Crystal	Space group	Case	Method	Remark	Isotropic hyperfine coupling constant of ¹⁷⁷Hf [MHz]	¹⁷⁷Hf dipolar HFC A_dip (A∥ = A_iso + 2A_dip) [MHz]
monoclinic HfO2	P21/c	N on O's site next to Nb on Hf's site, charge -1, spin 1/2, on the O site with 4 Hf at a mean 2.20 Å, about C1 symmetry, nucleus: Hf with 7 O at 2.05 to 2.25 Å, 3.44 Å from the atom with the most spin	HSE06	hardly checked against measurements for such a metal; the isotropic part lacks core polarization	13.7	-0.30
HfZrO4	Pc	W on Hf's site next to a vacancy of Hf, polar orthorhombic phase, Hf and Zr in alternate (001) planes, charge -1, spin 1/2, about C1 symmetry, nucleus: Hf with 7 O at 2.02 to 2.26 Å, 2.12 Å from the atom with the most spin	HSE06	this charge is never the stable one; the isotropic part lacks core polarization	-21.3	0.80